Calculated properties

With r2SCAN+U, we obtain for CoF6FeNi [P42nm] (for T = 300 K) a κ_ph ∥ a of 7.9 W m⁻¹ K⁻¹, a κ_ph ∥ b of 7.9 W m⁻¹ K⁻¹ and a phonon thermal conductivity parallel to c of 11 W m⁻¹ K⁻¹.